Simulation summary

Q: What does RPBE give for C_i at the (113) twin boundary in TiSi2 (C54) (solute coverage 1.4 nm⁻², axes a < b < c) (remark: not checked against measurements)?
A: The segregation energy from the same sort of site in bulk TiSi2 (negative if bound) (most stable site) is -1.78 eV.